r2SCAN with spin–orbit coupling gives KAgTiF6 (P312) a spin splitting of the valence band of 0.00 meV and a conduction band spin-splitting energy of 0.00 meV.
r²SCAN gives Sr2ScTiO6 (C2/m) a nearest-neighbour Ti–O distance of 1.95 Å, a nearest-neighbour Sc–O distance of 2.07 Å and a nearest-neighbour Sr–O distance of 2.61 Å.
r²SCAN gives HfFeRuSn (F-43m) an average volume per atom of 15.8 Å3/atom.
r²SCAN gives MnCo5 (C2/m) a Mn local moment of 3.35 Bohr magnetons.
r²SCAN predicts that Sc8Fe2Rh (C2/m) has a Sc 3d orbital occupancy per atom of 1.9, a mean energy of the filled scandium 3d states measured from the Fermi level of -1.48 eV, a Fe 3d orbital occupancy per atom of 6.9, a mean energy of the filled iron 3d states measured from the Fermi level of -1.97 eV, a Rh 4d orbital occupancy per atom of 8.5 and a mean energy of the filled rhodium 4d states measured from the Fermi level of -2.79 eV.
r2SCAN+rVV10 gives La8SiAs3Te4 (R-3m) a nearest-neighbour La–Si distance of 3.04 Å, a nearest-neighbour La–As distance of 3.06 Å and a nearest-neighbour La–Te distance of 3.27 Å.
r2SCAN+rVV10 predicts that Sc2PTe2 (R-3m) has a nearest-neighbour Sc–P distance of 2.66 Å and a nearest-neighbour Sc–Te distance of 2.90 Å.
r2SCAN+rVV10 gives C8H10O5 (P2_1) an electron effective mass m* of 10.00 m_e.
r²SCAN gives TiP2O7 (P21/c) an electron effective mass m* of 4.30 m_e.
r²SCAN gives Mg2CoCr3S8 (R-3m) a modulus of elasticity in shear of 37.2 GPa, a Young's modulus E of 98.2 GPa, a Poisson's ratio σ of 0.32, a crystal density of 3.37 g/cm^3, a hydrostatic bulk modulus of 91.3 GPa and an elastic anisotropy index Aᵁ of 0.71.
r²SCAN predicts that Hf4Ni15Al (P4/mmm) has a magnetic polarization J of 0.012 T and a spin polarisation at the Fermi level of -63 %.
r2SCAN+rVV10 gives PbLaBr5 (P21/m) an average Bader charge of Pb of 1.21 e, an average Bader charge of La of 1.99 e and an average Bader charge of Br of -0.64 e.
r²SCAN predicts that RbSm(CO3)2 (C2/c) has an electron effective mass mn* (density of states) of 1.3 m_e, an effective DOS Nc (T = 300 K) of 3.7e+19 cm⁻³, a splitting between the lowest and second-lowest conduction bands of 0.24 eV, a hole effective mass of 4.7 m_e, a hole DOS mass mdh of 6.6 m_e and an effective DOS Nv (T = 300 K) of 4.3e+20 cm⁻³.
r²SCAN gives Ba2PtIn3 (Cm) a bulk elastic modulus of 38 GPa.
r²SCAN gives NaCu4Sb2 (R-3m) a D(EF) of 0.24 per eV per atom.
r²SCAN gives ErRh2B2C (I4/mmm) a real permittivity ε′ at 633 nm of 2.3 and an imaginary part of the dielectric function at 633 nm of 18.